{"formula": "bare Ru(0001)", "case": "surface Ru atom (bonded to 9 Ru, and to Cl of the adsorbate; level with the adsorbate-free surface's top heavy atom; one of 6 alike) beside reacted Cl2 (split into 2 × Cl (on Ru)), coverage 0.99 per nm²", "xc": "r2SCAN on r2SCAN+rVV10 geometries", "remark": "other products may be lower", "Bader charge of Ru (ground state) [e]": 0.08, "Bader charge of Ru (with the core hole, counting its charge) [e]": -0.20, "range of the initial-state Ru 3d5/2 shifts over the like atoms (highest less lowest) [eV]": 0.11}